Calculated properties

| Formula | Space group | Case | Method | Surface energy γ [J/m2] |
|---|---|---|---|---|
| trigonal Y2ZnGa3 | #156 | (11-20) surface, t_film = 8.7 Å | DFT (PBEsol) | 1.38 |